{"compound": "m-HfO2", "system": "substitutional C on the O site adjacent to substitutional Sr on the Hf site, in its lowest form at each charge", "method": "DFT-r2SCAN", "remark": "the supercell may bias an open shell's anisotropy; not checked against measurements", "lowest eigenvalue of the elastic dipole tensor in charge state -1, with the Fermi level at the VBM (positive for lattice expansion) [eV]": 13.0, "middle principal elastic dipole moment at charge -1, Fermi level at VBM (sign convention: positive expands the crystal) [eV]": 23.9, "P1 in the -1 charge state for EF = Ev (elastic dipole principal values ordered P1 ≥ P2 ≥ P3, positive for dilatation of the crystal) [eV]": 32.2}
{"compound": "alpha-Al2O3", "space_group": "R-3c", "system": "F on O's site next to Y on Al's site, in its lowest form at each charge", "method": "DFT-r2SCAN", "remark": "not checked against measurements", "lowest eigenvalue of the elastic dipole tensor in charge state +1, with the Fermi level at the VBM (positive for lattice expansion) [eV]": 19.5, "middle principal elastic dipole moment at charge +1, Fermi level at VBM (sign convention: positive expands the crystal) [eV]": 23.3, "P1 in the +1 charge state for EF = Ev (elastic dipole principal values ordered P1 ≥ P2 ≥ P3, positive for dilatation of the crystal) [eV]": 25.7}
{"compound": "GaAs", "system": "substitutional C on the As site adjacent to Ga on the As site, in its lowest form at each charge", "method": "HSEsol", "remark": "the spin is unsure", "lowest principal value of the force dipole tensor at defect charge q = 0 (positive when it dilates the crystal) [eV]": -13.4, "intermediate eigenvalue of the elastic dipole tensor in charge state 0 (positive for lattice expansion) [eV]": -10.6, "elastic dipole tensor, max. principal value (q = 0, > 0 for expansion) [eV]": -2.6}
{"compound": "bixbyite In2O3", "space_group": "Ia-3", "system": "substitutional Hf on the In site adjacent to an In-site vacancy, in its lowest form at each charge", "method": "DFT-r2SCAN", "remark": "not checked against measurements", "lowest eigenvalue of the elastic dipole tensor in charge state -2, with the Fermi level at the VBM (positive for lattice expansion) [eV]": 1.4, "middle principal elastic dipole moment at charge -2, Fermi level at VBM (sign convention: positive expands the crystal) [eV]": 2.9, "P1 in the -2 charge state for EF = Ev (elastic dipole principal values ordered P1 ≥ P2 ≥ P3, positive for dilatation of the crystal) [eV]": 7.7}